First-principles data

Q: What does PET-OMat-S (machine-learned potential) give for KPbP (Imma)?
A: The formation enthalpy is -0.02 eV/atom.

Task: estimate the DFT (r2SCAN) result for YLuZn$_{17}$ (R3m).
Answer: formation enthalpy -0.26 eV/atom

Q: What does revPBE+D3(BJ) give for ordered MgSi$_{0.5}$Ge$_{0.5}$O$_3$ (R3) (remark: doubtful: the cell isn't fully relaxed)?
A: The formation enthalpy is -2.40 eV/atom.

Q: What does SevenNet-l3i5+D3(BJ) (machine-learned potential) give for a 2D form of AlGaMgS$_4$ (R3m) (1 ML)?
A: The formation enthalpy is -0.96 eV/atom.

Task: estimate the DFT (r2SCAN) result for ordered Sn$_{0.6}$Si$_{0.35}$Ge$_{0.05}$ (Pm).
Answer: formation enthalpy 0.13 eV/atom

Task: estimate the PET-OMAD-S+D3(BJ) (machine-learned potential) result for InAl$_2$N$_3$ (R3).
Answer: formation enthalpy -0.99 eV/atom

Task: estimate the DFT-PBE result for a 2D form of Pb$_3$SnO$_4$ (Pmm2) (1 ML) (remark: doubtful: it includes the strain energy of another functional's geometry).
Answer: formation enthalpy -1.13 eV/atom

Q: What does SevenNet-l3i5+D3(BJ) (machine-learned potential) give for Cs$_2$SnBr$_2$I$_4$ (I4/mmm)?
A: The formation enthalpy is -1.32 eV/atom.

Q: What does DFT-PBE give for In$_2$GaSb$_3$ (Cc)?
A: The formation enthalpy is -0.12 eV/atom.

Q: What does DFT-PBE give for ordered Mg$_{0.5}$Cd$_{0.5}$Te (R3m)?
A: The formation enthalpy is -0.67 eV/atom.

Q: What does DFT-PBEsol give for CoPtCu (P3m1)?
A: The formation enthalpy is 0.04 eV/atom.

Task: estimate the WC result for double perovskite LiSr$_2$ReO$_6$ (I4/m) (remark: doubtful: it includes the strain energy of another functional's geometry).
Answer: formation enthalpy -2.44 eV/atom

Q: What does PET-OMAD-S (machine-learned potential) give for ordered Cs$_2$Sn$_{0.5}$Ge$_{0.5}$I$_{3.5}$Cl$_{2.5}$ (P1)?
A: The formation enthalpy is -1.21 eV/atom.

Q: What does SevenNet-0 (machine-learned potential) give for ordered Mg$_{1.5}$Zn$_{0.5}$SO (Cmmm)?
A: The formation enthalpy is -1.46 eV/atom.

Q: What does MACE-MPA-0 (machine-learned potential) give for HfZrTi2NbN5 (Imm2)?
A: The formation enthalpy is -1.60 eV/atom.

Q: What does DFT (r2SCAN) give for ordered In$_{0.5}$Ga$_{0.5}$P$_{0.5}$As$_{0.5}$ (R3m) (remark: doubtful: it includes the strain energy of another functional's geometry)?
A: The formation enthalpy is -0.41 eV/atom.